Computed values

Within r2SCAN, orthorhombic Co1 Ga4 Mg1 (space group Pmma) is found to have a permittivity at 633 nm (ε1) of 7.4 and a permittivity at 633 nm (ε2) of 36. Within r2SCAN, orthorhombic Ag2 H2 O7 P2 (space group Fddd) is found to have a r2SCAN gap without the coupling of 2.60 eV.